First-principles data

RbNbS3 (010) (space group Cmc21), 12.2 Å slab; HSEsol; calculated Eg (direct) 0.436 eV
LaInO (space group P4/nmm); r2SCAN+D4; formation energy -2.3 eV atom⁻¹